Computed values

- isolated neutral Hf–Tl diatomic system, energies in the center-of-mass system, collision at zero impact parameter, lowest state found: scalar-relativistic Hartree-Fock (remark: not checked against measurements) r<sub>min</sub>(E = 300 eV) 1.020 Å, r<sub>min</sub>(E = 1000 eV) 0.776 Å, r<sub>min</sub>(E = 3000 eV) 0.587 Å
- reaction Ni(dmap)2* → Ni(CH3N(CH3)CHCH(CH3)O)(dmap)* + H* on Ni/Si-terminated NiSi(111) precovered with 2.6 H per nm², 1.54 nm² cell, dmap: 1-dimethylamino-2-propoxide: r2SCAN+rVV10//rev-vdW-DF2 (remark: the same calculation in rev-vdW-DF2 missed its lab check on clean surfaces' barriers; further bonds break past the saddle) E<sub>TS</sub> − E<sub>IS</sub>, with the adsorbed reactant as initial state 2.21 eV, transition-state level on the energy profile, with the gas-phase reactant as zero -2.07 eV